Simulation summary

Within ωB97X-D3(BJ), gaseous Sn(GeH3)Cl3⁻ (doublet, anion of: trichloro(germyl)tin) is found to have a largest ∠Cl–Sn–Ge of 99 degrees.